{"formula": "neutral complex [Pd(C2O4)(H2O)2] in water", "case": "square planar, singlet, ligand bound by 2 carboxyl O; ligand, in any protonation state: oxalate", "xc": "ωB97M-V/SMD//B3LYP-D4 with 12 explicit outer waters", "total outer-water charge (IAO) [e]": 0.20}
{"formula": "alpha-quartz O2Si", "case": "arsenic–vacancy complex (AsSi–VO), charge -1", "xc": "r²SCAN", "Bader charge of one Si atom 3.3 Å from the defect center [e]": 3.22, "Bader charge of one O atom 3.3 Å from the defect center [e]": -1.62, "mean QTAIM charge q(O) of 2 atoms 3.4 Å from the centre of the defect [e]": -1.62, "Bader charge of one O atom 3.5 Å from the defect center [e]": -1.62, "Bader charge of one Si atom 3.6 Å from the defect center [e]": 3.22, "Bader charge of one O atom 3.7 Å from the defect center [e]": -1.62}
{"formula": "gaseous WOI⁻", "case": "triplet, anion of: iodooxotungsten", "xc": "ωB97M-V//ωB97X-D3(BJ)", "remark": "the singlet is spin-contaminated, so the true gap is probably about twice this; a ground state's spin is unsure", "ΔE_elec(singlet − triplet) [eV]": 0.36}
{"formula": "HfSiO4/Si(001)", "case": "Si atom (bonded to 4 Si at 2.35 to 2.36 Å; 8.6 Å into the Si from the interface) in a stack", "xc": "r2SCAN ΔSCF on HSE06 geometries", "remark": "atoms' shifts narrowly missed their lab check; one small model of the interface; the frozen core made Si's shifts 12% too large in test molecules", "Si 2p XPS peak shift towards higher binding energy from the average position inside the elemental silicon [eV]": -0.01}